Relaxed structures from a DFT study of interstitial Ga near the interface of amorphous HfO2 on amorphous In3GaZn2O8

They can include metastable forms and reference structures, such as a clean host or a free molecule. Learned potentials proposed many of the starting structures, and made any amorphous part.

A periodic cell (Ga11Hf40In30O160Zn20, charge +2, net moment 1 μB), relaxed in HSE06:
261
Lattice="11 0 0 0 11 0 0 0 26.6804" pbc="T T T"
O 4.332 5.874 0.333
In 1.683 9.269 0.26
O 5.008 0.055 0.493
Ga 0.802 4.109 0.712
O 3.442 8.327 0.726
In 9.639 1.855 0.93
O 10.434 5.444 0.861
Zn 4.922 1.866 1.101
O 0.305 7.807 1.124
O 7.036 5.454 1.356
O 7.441 9.688 1.42
Zn 6.894 7.507 1.527
In 9.61 9.442 1.763
O 0.542 2.646 1.893
O 1.911 5.101 1.908
In 4.77 9.561 1.915
O 0.667 10.233 1.866
Zn 7.188 0.536 2.011
In 1.814 0.978 1.955
Zn 5.743 4.173 1.987
In 3.64 6.597 2.116
O 8.768 7.466 2.174
In 8.833 5.218 2.316
O 9.205 0.446 2.447
O 3.463 2.192 2.425
O 6.384 2.348 2.405
Ga 0.694 6.456 2.373
O 9.104 3.202 2.777
O 5.368 7.722 2.888
O 3.06 10.451 2.93
O 2.056 7.375 3.249
Zn 2.984 3.881 3.252
O 4.601 5.046 3.32
O 5.71 10.823 3.369
O 10.523 5.805 3.643
In 1.499 9.278 3.69
Zn 4.14 0.923 3.815
Zn 7.588 2.464 3.9
O 10.29 9.181 3.929
In 10.959 3.432 3.983
O 0.65 1.33 4.28
O 7.851 5.677 4.254
In 9.194 7.409 4.305
In 9.897 0.211 4.468
In 5.699 6.445 4.652
O 1.833 3.998 4.775
O 7.909 0.657 4.914
In 6.461 10.039 5.08
O 7.351 8.177 5.239
O 3.482 1.36 5.52
O 7.016 3.095 5.676
O 9.746 3.604 5.658
O 3.797 6.871 5.663
O 1.867 9.272 5.736
Ga 8.059 4.656 5.834
In 1.518 1.141 6.216
In 2.57 5.249 6.225
O 4.741 9.725 6.275
O 6.318 5.507 6.395
O 10.588 0.055 6.506
O 9.823 7.951 6.502
Ga 3.37 8.45 6.506
Ga 4.23 0.406 6.915
In 7.602 1.392 6.872
Zn 5.479 3.597 6.903
Zn 0.367 9.27 6.923
Ga 8.057 8.465 6.961
O 7.487 10.22 7.19
O 5.596 1.498 7.44
O 8.836 5.312 7.426
O 0.824 5.581 7.387
O 3.781 4.263 7.53
Ga 10.206 6.49 7.564
In 10.453 3.693 7.672
O 2.708 0.258 7.893
O 0.854 2.195 7.925
O 8.988 2.169 8.123
Zn 6.553 6.028 8.248
O 2.864 8.099 8.248
O 7.384 7.782 8.484
In 10.286 0.485 8.602
O 6.365 4.04 8.798
O 0.468 9.704 8.823
Zn 1.597 6.799 9.116
O 10.507 6.952 9.295
In 6.951 9.784 9.285
Zn 2.131 1.92 9.384
Zn 5.393 1.306 9.467
In 2.638 9.776 9.546
In 4.356 4.474 9.571
O 9.985 4.162 9.747
O 4.924 10.383 9.667
O 7.251 1.06 9.813
In 7.977 3.262 9.809
O 9.041 9.997 9.75
O 3.988 2.469 9.897
O 5.377 6.374 9.919
Ga 10.49 8.758 10.244
O 2.716 5.668 10.259
O 10.443 1.18 10.521
O 2.315 0.434 10.743
Ga 9.777 5.846 10.734
O 1.329 8.08 10.701
O 1.647 2.962 11.165
O 8.006 5.213 11.177
In 7.014 7.011 11.201
In 3.857 7.157 11.207
O 6.574 9.018 11.242
In 8.602 0.533 11.334
O 9.153 7.617 11.273
In 10.616 3.007 11.604
O 3.528 9.108 11.627
Ga 5.108 10.109 11.659
O 8.502 2.653 11.78
Zn 0.782 0.358 11.883
In 3.553 1.917 11.942
O 4.041 4.053 12.116
In 2.03 4.773 12.104
O 10.863 5.191 12.123
O 10.791 9.666 12.071
O 5.4 0.88 12.27
O 5.402 6.711 12.64
In 1.36 8.326 12.78
Zn 8.04 4.165 12.933
In 9.154 8.747 13.085
O 8.069 10.626 13.066
O 10.806 1.491 13.157
O 2.606 6.573 13.152
Ga 4.955 5.044 13.322
O 2.588 0.972 13.546
O 5.206 9.842 13.704
O 6.385 4.052 13.824
O 10.723 7.463 13.821
O 1.223 3.909 13.931
O 7.741 7.611 13.991
Zn 5.9 8.047 14.046
Hf 6.361 0.42 14.244
O 9.209 4.56 14.411
Hf 10.975 5.557 14.362
Zn 3.366 10.359 14.352
Zn 9.8 0.704 14.729
Hf 1.188 2.013 14.695
O 2.24 8.748 14.663
O 4.306 5.274 15.045
O 5.207 1.917 15.122
O 8.075 0.479 15.398
Hf 3.14 6.987 15.364
O 0.505 10.936 15.388
Zn 8.283 6.697 15.562
O 10.455 2.424 15.671
O 4.903 7.963 15.699
Hf 5.824 3.885 15.807
O 1.485 5.901 15.803
O 2.471 2.36 16.223
O 10.011 5.94 16.233
O 5.872 10.754 16.188
O 3.126 10.702 16.296
O 7.488 2.812 16.412
Hf 9.269 3.854 16.442
O 6.952 5.45 16.392
Hf 1.376 9.722 16.682
Hf 4.344 1.19 16.862
O 7.663 7.951 17.03
Hf 5.831 8.934 17.216
Hf 7.799 0.925 17.331
O 2.496 7.811 17.261
O 4.65 3.392 17.364
O 10.81 8.282 17.37
O 0.158 4.116 17.59
Hf 0.652 6.403 17.628
O 9.487 10.69 17.66
Hf 2.041 3.312 17.902
O 9.267 2.086 18.236
O 8.655 4.661 18.219
O 5.955 1.268 18.327
Hf 9.057 8.812 18.329
Hf 7.092 6.017 18.355
O 5.336 7.392 18.444
O 4.51 9.902 18.53
O 7.239 10.024 18.525
O 1.304 10.665 18.476
O 3.373 1.877 18.679
O 2.2 5.184 18.698
O 0.916 2.137 19.119
Hf 10.506 0.57 19.218
O 6.005 4.797 19.339
Hf 5.248 2.988 19.447
Hf 10.075 3.68 19.427
Hf 3.642 8.148 19.391
O 10.709 5.883 19.5
O 8.369 7.193 19.484
O 1.53 7.726 19.747
O 10.035 9.49 19.989
Hf 5.918 10.709 20.031
Hf 2.519 0.673 20.088
O 6.842 2.429 20.505
Hf 1.557 5.78 20.611
O 4.535 1.045 20.726
O 9.851 1.944 20.691
O 8.748 4.504 20.742
O 3.649 6.565 20.654
O 2.742 9.714 20.738
O 5.1 9.038 20.906
O 0.659 0.191 20.996
O 0.512 3.993 21.022
Hf 9.329 6.351 21.119
O 4.321 3.688 21.161
Hf 0.726 9.079 21.169
O 7.348 10.661 21.383
O 2.328 1.926 21.715
O 0.136 6.982 21.873
Hf 7.496 3.486 21.973
Hf 0.347 2.144 22.05
O 8.062 7.616 22.079
Hf 4.417 5.49 22.222
O 6.433 5.216 22.374
O 2.286 5.61 22.517
Hf 3.925 9.151 22.577
Hf 8.229 9.526 22.641
Hf 4.169 2.159 22.656
O 1.984 8.57 22.807
O 10.242 9.405 22.787
O 4.217 0.045 23.112
O 8.872 5.381 23.087
O 6.216 2.362 23.262
O 8.917 2.606 23.251
O 4.806 7.38 23.26
O 0.633 0.668 23.717
O 4.082 4.06 23.663
O 0.449 3.234 23.794
Hf 7.275 6.6 23.761
Hf 1.4 6.866 23.76
O 7.27 8.652 24.238
O 8.633 10.895 24.254
Hf 9.745 4.174 24.488
Hf 7.559 1.69 24.645
O 3.242 1.845 24.576
Hf 10.538 10.257 24.662
O 10.968 5.904 24.832
O 3.741 9.206 24.834
O 6.147 0.201 24.935
O 5.774 5.84 24.986
O 2.833 6.309 25.035
Hf 4.125 0.117 25.242
O 0.603 8.491 25.224
Hf 1.194 1.902 25.255
O 8.043 3.51 25.445
O 8.43 6.324 25.495
Hf 3.836 4.411 25.617
Hf 4.513 7.425 25.572
Hf 7.314 9.868 26.027
O 10.829 0.59 26.171
O 10.597 3.149 26.178
Zn 6.888 4.819 26.228
Hf 10.127 7.099 26.225
O 9.307 9.097 26.217
O 2.152 3.548 26.253
O 2.358 0.309 26.483
O 7.943 0.976 26.628
O 6.036 8.328 26.58
O 5.232 3.393 26.656

A periodic cell (Ga10Hf40In30O160Zn20), relaxed in r2SCAN:
260
Lattice="11 0 0 0 11 0 0 0 26.6804" pbc="T T T"
O 4.338 5.745 0.32
In 1.712 9.267 0.266
O 5.04 0.03 0.514
Ga 0.824 4.105 0.724
O 3.455 8.268 0.712
In 9.611 1.849 0.939
O 10.461 5.425 0.853
Zn 5.034 1.898 1.083
O 0.335 7.803 1.144
O 6.996 5.343 1.398
Zn 6.906 7.444 1.516
O 7.41 9.672 1.459
In 9.614 9.411 1.779
O 0.568 2.651 1.909
O 1.921 5.085 1.944
O 0.693 10.242 1.866
In 1.852 0.984 2.018
In 4.831 9.527 1.955
In 3.635 6.523 2.095
O 8.789 7.406 2.062
Zn 7.197 0.438 2.248
In 8.863 5.224 2.309
O 3.547 2.182 2.426
Zn 5.93 4.156 2.449
Ga 0.703 6.459 2.414
O 9.213 0.425 2.456
O 6.401 2.301 2.489
O 9.114 3.175 2.73
O 5.332 7.638 2.785
O 3.107 10.431 2.926
Zn 3.016 3.825 3.299
O 2.077 7.365 3.281
O 4.581 5.041 3.447
O 5.772 10.723 3.522
O 10.52 5.789 3.647
In 1.503 9.278 3.69
Zn 4.234 0.871 3.833
O 10.279 9.161 3.874
Zn 7.72 2.433 3.957
In 10.982 3.423 3.966
O 0.704 1.278 4.233
O 7.843 5.576 4.205
In 9.148 7.408 4.427
In 9.92 0.183 4.486
In 5.714 6.579 4.682
O 1.835 4.001 4.779
O 7.97 0.689 4.927
O 7.229 8.077 4.901
In 6.626 9.943 5.31
O 3.49 1.344 5.492
O 9.729 3.538 5.604
O 6.984 3.083 5.659
O 3.751 6.932 5.651
O 1.867 9.442 5.736
Ga 8.035 4.628 5.811
In 1.541 1.028 6.21
In 2.515 5.311 6.226
O 10.089 7.817 6.288
O 4.736 9.716 6.321
O 6.274 5.486 6.356
O 10.604 0.039 6.491
Ga 3.328 8.508 6.5
Ga 4.257 0.416 6.909
In 7.556 1.435 6.943
Zn 5.426 3.634 6.879
Zn 0.284 9.198 6.9
O 7.41 10.374 7.209
O 5.515 1.616 7.441
O 8.819 5.249 7.4
O 0.759 5.558 7.404
O 3.712 4.269 7.504
In 10.495 3.724 7.64
Ga 10.06 6.565 7.551
O 2.74 0.255 7.912
O 0.866 2.171 7.897
O 9.028 2.234 8.097
Zn 6.619 6.072 8.142
O 2.779 8.08 8.207
In 10.251 0.498 8.565
O 6.343 4.123 8.756
O 0.449 9.712 8.803
O 7.497 7.541 8.891
Zn 1.537 6.752 9.074
In 7.01 9.555 9.067
Zn 2.143 1.91 9.346
O 10.501 6.981 9.273
Zn 5.38 1.263 9.442
In 4.322 4.491 9.538
In 2.623 9.752 9.54
O 4.983 10.331 9.607
O 9.011 10.035 9.732
O 7.239 1.275 9.755
In 7.958 3.348 9.795
O 10.002 4.203 9.752
O 3.984 2.462 9.881
O 5.205 6.4 9.874
Ga 10.459 8.775 10.214
O 2.613 5.628 10.252
O 10.408 1.187 10.501
O 2.314 0.431 10.73
Ga 9.775 5.877 10.738
O 1.377 8.092 10.691
In 6.991 7.058 10.943
In 8.488 0.554 11.247
O 1.641 2.936 11.177
O 7.993 5.244 11.177
In 3.77 7.162 11.197
O 9.216 7.636 11.296
O 6.698 9.109 11.257
In 10.591 3.015 11.571
O 3.568 9.145 11.644
Ga 5.174 10.109 11.584
Zn 0.747 0.377 11.816
O 8.498 2.684 11.803
In 3.56 1.912 11.928
O 4.041 4.064 12.117
In 2.016 4.759 12.115
O 10.79 9.687 12.052
O 5.432 0.883 12.242
O 10.853 5.215 12.151
O 5.429 6.745 12.585
In 1.341 8.368 12.781
Zn 8.053 4.22 12.914
O 10.833 1.5 13.141
In 9.118 8.786 13.058
O 8.119 10.734 13.083
O 2.586 6.595 13.171
Ga 4.995 5.083 13.274
O 2.616 0.995 13.574
O 5.229 9.859 13.712
O 6.402 4.07 13.816
O 10.717 7.499 13.853
O 1.219 3.927 13.965
Zn 5.894 8.048 13.993
O 7.749 7.728 14.103
Hf 6.368 0.433 14.23
Zn 3.391 10.366 14.325
O 9.192 4.614 14.424
Hf 10.974 5.593 14.369
Zn 9.756 0.705 14.624
Hf 1.172 2.019 14.687
O 2.241 8.772 14.677
O 4.316 5.295 15.01
O 5.202 1.934 15.11
Hf 3.15 6.995 15.343
O 8.078 0.459 15.42
O 0.472 10.944 15.376
Zn 8.305 6.713 15.574
O 10.415 2.423 15.651
O 4.907 7.976 15.683
Hf 5.817 3.903 15.785
O 1.494 5.927 15.824
O 2.457 2.368 16.228
O 5.862 10.77 16.197
O 10.015 5.958 16.263
O 3.119 10.716 16.286
O 7.481 2.821 16.406
Hf 9.263 3.865 16.43
O 6.948 5.463 16.388
Hf 1.364 9.744 16.654
Hf 4.342 1.198 16.851
O 7.655 7.947 17.059
Hf 5.829 8.942 17.202
Hf 7.799 0.93 17.333
O 2.523 7.828 17.294
O 4.639 3.42 17.357
O 10.814 8.296 17.372
O 0.154 4.112 17.589
Hf 0.657 6.423 17.647
O 9.495 10.691 17.666
Hf 2.041 3.319 17.906
O 8.639 4.658 18.225
O 5.949 1.284 18.322
O 9.259 2.088 18.253
Hf 9.056 8.816 18.334
Hf 7.087 6.029 18.351
O 5.319 7.397 18.434
O 4.502 9.912 18.53
O 7.242 10.036 18.531
O 1.303 10.672 18.471
O 3.371 1.877 18.677
O 2.201 5.192 18.711
O 0.909 2.141 19.124
Hf 10.502 0.571 19.226
Hf 3.6 8.155 19.337
Hf 5.244 3.004 19.435
Hf 10.067 3.684 19.43
O 5.992 4.822 19.353
O 10.692 5.875 19.503
O 8.36 7.196 19.497
O 1.488 7.725 19.734
O 10.024 9.488 20.002
Hf 5.924 10.716 20.04
Hf 2.518 0.666 20.083
O 6.839 2.44 20.5
Hf 1.542 5.781 20.622
O 3.635 6.599 20.646
O 4.532 1.047 20.729
O 9.84 1.945 20.709
O 2.739 9.701 20.726
O 8.743 4.504 20.752
O 5.122 9.061 20.925
O 0.655 0.183 21.005
O 0.508 3.994 21.035
O 4.288 3.695 21.128
Hf 9.31 6.356 21.139
Hf 0.716 9.077 21.182
O 7.362 10.687 21.39
O 2.314 1.924 21.709
O 0.118 6.986 21.881
Hf 7.496 3.48 21.986
Hf 0.337 2.143 22.069
O 8.042 7.619 22.096
Hf 4.42 5.501 22.19
O 6.43 5.206 22.377
O 2.282 5.63 22.518
Hf 4.158 2.158 22.643
Hf 3.931 9.141 22.579
Hf 8.213 9.533 22.662
O 1.98 8.575 22.818
O 10.228 9.403 22.799
O 4.196 0.041 23.112
O 8.869 5.382 23.106
O 6.196 2.36 23.252
O 8.904 2.607 23.278
O 4.811 7.364 23.269
O 4.055 4.067 23.611
O 0.617 0.664 23.727
O 0.449 3.24 23.806
Hf 7.271 6.596 23.806
Hf 1.391 6.87 23.786
O 7.261 8.656 24.262
O 8.619 10.915 24.264
Hf 9.74 4.179 24.517
O 3.221 1.854 24.553
Hf 7.522 1.706 24.682
Hf 10.512 10.255 24.685
O 6.134 0.188 24.924
O 10.956 5.908 24.853
O 3.767 9.201 24.854
O 5.777 5.799 24.997
O 2.818 6.303 25.04
O 0.591 8.493 25.237
Hf 4.125 0.127 25.255
Hf 1.186 1.887 25.274
O 8.055 3.521 25.486
O 8.421 6.336 25.521
Hf 3.859 4.318 25.581
Hf 4.503 7.383 25.589
Hf 7.281 9.881 26.072
O 10.825 0.575 26.194
O 10.608 3.133 26.191
O 9.287 9.114 26.238
O 5.295 3.15 26.337
O 2.166 3.52 26.273
Zn 6.753 4.681 26.3
Hf 10.109 7.1 26.267
O 2.371 0.322 26.485
O 7.919 0.969 26.636
O 6.049 8.278 26.585
